CAN-type SiO2 at 365 K and 3 bar
functional: PBE-D3(BJ)
energy with respect to the quartz polymorph: 10.4 kJ/mol per T

AlPO$_{4}$ with the CAN topology at 402 K and 8 bar
functional: PBE-D3(BJ)
energy with respect to the quartz polymorph: 10.4 kJ/mol per T

zeolitic BPO$_{4}$ (framework type GME) at 310 K under a pressure of 6 bar
functional: PBE-D3(BJ)
energy with respect to the quartz polymorph: 11.3 kJ/mol per T